Simulation summary

When α-TaO₅P is calculated with an optimally tuned hybrid (PBE-based, with a spin-orbit correction), the calculated excess of the least direct gap over the band gap, by the optimally tuned hybrid is 0.50 eV.